| compound | system | functional | remark | initial-state O 1s binding-energy shift (relative to its element's mean in the defect-free film) [eV] | initial-state O 1s binding-energy shift (relative to the same atom without the defect) [eV] |
|---|---|---|---|---|---|
| amorphous In2O3 | O atom (bonded to 4 In; 3.12 Å from the defect) at interstitial H (charge -1; as H on metal; nearest metals In at 1.8 Å, In at 2.0 Å, In at 2.5 Å, In at 3.3 Å and In at 3.7 Å) | r2SCAN meta-GGA | not checked against measurements; a learned potential made the glass; usually not the lowest form at this charge; without the cell's charged background, about 0.2 eV higher per unit of positive charge; with the core hole its sign may differ | 0.63 | -0.08 |
| amorphous oxide with a metal composition of In:Ga:Zn = 4:2:3 | O atom (of a hydroxyl; neighbours Ga at 1.90 Å (which has 5 O), Zn at 1.96 Å (4 O); H at 0.981 Å; 0.98 Å from the defect) at interstitial H (charge -1; as a hydroxyl; nearest metals Zn at 2.4 Å, Ga at 2.5 Å, Zn at 3.0 Å, In at 3.2 Å and Ga at 3.3 Å) | r2SCAN meta-GGA | not checked against measurements; a learned potential made the glass; it may ionize in a larger cell; metals trap two of the electrons, and in HSE06 such forms are almost never as stable as charge +1; includes a lasting rearrangement of the glass; without the cell's charged background, about 0.2 eV higher per unit of positive charge; with the core hole its sign may differ | 0.69 | 0.65 |